First-principles data

| Crystal | System | Functional | Remark | ¹⁷O quadrupole coupling constant (C_Q) [MHz] |
|---|---|---|---|---|
| amorphous InGaZnO4 of low density (5.53 g/cm³) | O atom (bonded to 1 In and 3 Zn; 3.02 Å from the defect) at interstitial H (charge -1; as H on metal; nearest metals Ga at 1.6 Å, In at 2.5 Å, In at 2.5 Å, Zn at 2.6 Å and Ga at 2.6 Å) | HSE06 on r2SCAN geometries | such values missed their lab check; a learned potential made the glass; usually not the lowest form at this charge | 2.64 |